Computed values

When Li5TcO6 (C2/m, no. 12) is calculated with r²SCAN, the m*h,b is 2.2 m0, the mh* (10° from c*) is 2.4 m0 and the hole effective mass at 10° from the a axis is 4.1 m0.

We ran r²SCAN on Zr(PO4)F (C2/c) and found that its hole effective mass at 17° from the a axis is 4.0 m0, its m*h,b is 5.3 m0 and its mh* (17° from c*) is 14 m0.